First-principles data

According to BEEF-vdW, Tl_In (site 2 of 3) in Ba2Pd3AgIn4 (C222, orthorhombic) (1 in every 12 substituted) has a substitution energy E_sub of 0.44 eV.
According to r2SCAN, Ni_Si in modified spinel Zn2SiO4 (1 in every 4 substituted) has a substitution energy E_sub of 7.44 eV.
According to MS-PBEl, Si_Cu in infinite-layer CaCuO2 (1 in every 8 substituted) (remark: doubtful: it includes the strain energy of another functional's geometry) has a substitution energy E_sub of -4.52 eV.
At the SG4 level, Sb_Bi in Pd6CuBi (P4/mmm, tetragonal) (1 in every 4 substituted) (remark: doubtful: it includes the strain energy of another functional's geometry) shows a substitution energy E_sub of -0.70 eV.
At the SCAN+rVV10 level, Ni_Al in YScPt4Al2 (P-6m2, hexagonal) (1 in every 8 substituted) (remark: doubtful: it includes the strain energy of another functional's geometry) shows a substitution energy E_sub of 2.36 eV.
At the PET-OMat-S (machine-learned potential) level, Mg substituting for Ag in Cs3Ag3P2 (R-3m) (1 in 12) shows a substitution energy E_sub of 0.14 eV.
At the TM level, Mo_Al in rhombohedral LaAlO3 (R-3c, rhombohedral) (1 in every 8 substituted) (remark: doubtful: it includes the strain energy of another functional's geometry) shows a substitution energy E_sub of 5.23 eV.
According to r2SCAN, Ti_Sn in delta-AuSn (P63/mmc, hexagonal) (1 in every 16 substituted) (remark: doubtful) has a substitution energy E_sub of 0.42 eV.
According to PBEsol, Ni_Al in AgZn2AlSe4 (I-42m, tetragonal) (1 in every 5 substituted) has a substitution energy E_sub of 2.73 eV.
At the HSE06 level, Br_Se (site 1 of 4) in Sc2GeSe4 (R3m, rhombohedral) (1 in every 16 substituted) (remark: doubtful: it includes the strain energy of another functional's geometry) shows a substitution energy E_sub of 0.23 eV.
At the PBEsol level, Cd_In (14-fold site) in ZrTiPd2Cu2In2 (P-4m2, tetragonal) (1 in every 8 substituted) shows a substitution energy E_sub of 0.53 eV.
According to r2SCAN, Pd_Cu in MgPtCuIn (F-43m, cubic) (1 in every 8 substituted) has a substitution energy E_sub of -1.11 eV.
According to mBEEF, Pb_In in Zr2AgIn (I4/mmm, tetragonal) (1 in every 8 substituted) (remark: doubtful: it includes the strain energy of another functional's geometry) has a substitution energy E_sub of 0.05 eV.
At the AM05 level, Cd_In (site 2 of 3) in In3Al3P5As (P1, triclinic) (1 in every 6 substituted) (remark: doubtful: it includes the strain energy of another functional's geometry) shows a substitution energy E_sub of 1.06 eV.
At the optB86b-vdW level, Si substituting for Co in L12 TaCo3 (Pm-3m) (1 in 24) (remark: doubtful: it includes the strain energy of another functional's geometry) shows a substitution energy E_sub of -0.78 eV.
According to PBEsol, Cd_Zn (4-fold site) in Zn2HfO4 (Imma, orthorhombic) (1 in every 8 substituted) has a substitution energy E_sub of 0.78 eV.